First-principles data

When Cs1 Hg2 Rb1 S4 Tl2 (space group P2) is calculated with r2SCAN meta-GGA, the volume is 35 Å³/atom.

We ran DFT-LDA on Hg1 S2 Te1 Zn2 (space group P3m1) and found that its lowest optical phonon at the zone centre (negative if imaginary) is 31.96 cm⁻¹.

We ran vdW-DF3-opt2 on In1 N6 Sc1 W2 (space group Pm) ((100) plane strained biaxially by -1%) and found that its volume is 14 Å³/atom.

We ran DFT (PBEsol) on Al3 As2 P1 (space group Imm2) and found that its hole mass (harmonic mean over directions) is 0.271 m_e, its shear modulus (Hill average) is 41.46 GPa, its Young's modulus (Hill average) is 105.5 GPa, its Poisson's ratio (Hill average) is 0.272 and its Vickers hardness (empirical estimate) is 6.260 GPa.